{"formula": "clean (100) surface of TiN", "case": "reaction MoCl5 → MoCl4* + Cl* at a full inhibitor layer of CF3C2H4SH (bound by CF3C2H4SH → C3H4SF3* + ½ H2; 5.6 per nm²), less one molecule per cell,, lateral cell area: 1.78 nm²", "xc": "r2SCAN+rVV10", "remark": "not checked against measurements; a product has no bond to the surface, and might desorb", "ΔEr for forming the adsorbed products from the non-interacting reactants [eV]": -1.26}
{"formula": "aminated (001) surface of monoclinic HfO2 with bridging NH2 and OH densities of 3.8 and 3.8 nm⁻², respectively", "case": "reaction O-H* + HfCl4 → O-HfCl3* + HCl at a full inhibitor layer of butanethiol (bound by BuSH + NH2* → C4H9S* + NH3; 3.8 per nm²), lateral cell area: 1.06 nm²", "xc": "ωB97M-V//r2SCAN+rVV10", "remark": "not checked against measurements; other bonds change too; the slab has a lower form", "ΔE, separated reactants → separated products [eV]": -0.23}
{"formula": "clean Ru(0001)", "case": "reaction [C6H5S]* + HfCp(NMe2)3 → NMe2* + [C6H5S]Hf(C5H5)(NMe2)2* (HfCp(NMe2)3 = (cyclopentadienyl)tris(dimethylamido)hafnium) at a full inhibitor layer of benzenethiol (bound by PhSH → C6H5S* + ½ H2; 1.9 per nm²), lateral cell area: 1.57 nm²", "xc": "r2SCAN+rVV10", "remark": "not checked against measurements; an unconfirmed saddle", "apparent barrier (transition state vs. separated reactants) [eV]": 1.19, "reaction barrier from the adsorbed state [eV]": 2.11}
{"formula": "clean W(110)", "case": "reaction [C4H7O]* + Mo(cht)(CO)3 → [C4H7O]Mo(cht)(CO)2* + CO (Mo(cht)(CO)3 = tricarbonyl(cycloheptatriene)molybdenum) at a full inhibitor layer of butanal (bound by butanal → C4H7O* + ½ H2; 4.0 per nm²), less one molecule per cell,, 1.48 nm² surface unit cell, gas-phase pressure of 10 Pa", "xc": "transition-state theory on rev-vdW-DF2//r2SCAN+rVV10", "remark": "not checked against measurements; a spectator ligand has slipped on or left its metal; an unconfirmed saddle; the separated products may be too high; with estimated vibrations", "log10(r_net / s⁻¹) per site at 150 °C, competing reactions neglected": -10.7, "log10(r_net / s⁻¹) per site at 250 °C, competing reactions neglected": -6.2, "log10(r_net / s⁻¹) per site at 350 °C, competing reactions neglected": -3.1}